NbP (I4$_1$md, No. 109), free-standing (100) slab, 0.67 nm thick,, 4-atomic-layer slab, ordered H adsorption on the top side at a coverage of 2.6 × 10¹⁴ atoms/cm²
functional: RPBE on rescaled r²SCAN geometries
remark: this method missed its lab check on elements' work functions
WF (avg. of top and bottom faces): 4.46 eV

N/Ir(100) adlayer system with atomic N, supercell area of 1.19 nm²
functional: rev-vdW-DF2
remark: the surface itself rearranges
eΦ at an adsorbate coverage of 13.4 per nm²: 6.28 eV
average QTAIM (Bader) charge per adsorbate at 13.4 nm⁻²: -0.70 e

Os$_2$Al$_3$ (I4/mmm, No. 139), free-standing (001) slab, 0.71 nm thick,, 5 atomic layers, Al termination top and bottom, bulk-truncated d$_{12}$(Al–Os) = 1.26 Å
functional: PBEsol on rescaled r²SCAN geometries
remark: this method missed its lab check on elements' work functions
Φ: 3.38 eV

NbAs (I4$_1$md, No. 109), free-standing (100) slab, 0.69 nm thick,, 4-atomic-layer slab, ordered N adsorption on the top side at a coverage of 2.4 × 10¹⁴ atoms/cm²
functional: PBEsol on rescaled r²SCAN geometries
remark: this method missed its lab check on elements' work functions
WF (avg. of top and bottom faces): 4.78 eV